Crystal  Space group  Case  Functional  Remark  Result
MgLa2Zn3  P4/mmm  -  LDA  -  volume per atom 21 Å³/atom
Ba2IrO6  Fm-3m  neutral vacancy on the Ba sublattice (V_Ba), calculated in a cell of 72 atoms  r2SCAN  -  density of states N(E) averaged over approximately E_F ± 0.4 eV 0.578 states/eV per atom
RhNiP  P31m  Se dopant on a P site (Se_P) (3-fold site), 1/9 substitution  r2SCAN  -  density of states N(E) averaged over approximately E_F ± 0.4 eV 0.392 states/eV per atom
La2Pd4NiSb3  P-4m2  -  PBEsol  -  density of states N(E) averaged over approximately E_F ± 0.4 eV 0.763 states/eV per atom
Ga6AlBAs8  Pm  neutral H interstitial defect (H_i), 32-atom cell, μ_i = μ_i(pure element)  HSE06  doubtful: it includes the strain energy of another functional's geometry  E_f 0.4 eV
Zn7Al  P-6m2  Hg substituting for Zn (site 3 of 3), 1 in 21  mTASK  -  density of states N(E) averaged over approximately E_F ± 0.4 eV 0.181 states/eV per atom
W2Mo8Cr  C2/m  -  MACE-MPA-0 (machine-learned potential)  -  lowest q = 0 optical phonon frequency ν_opt (minus sign if imaginary) 113.3 cm⁻¹
alpha-Mg2C3(100) surface  -  thickness t = 7.9 Å  HSE12s  -  theoretical energy gap 1.3 eV